{"compound": "Cd4HgSeTe4", "space_group": "R3m", "method": "Stillinger-Weber (force field)", "K0 [GPa]": 45}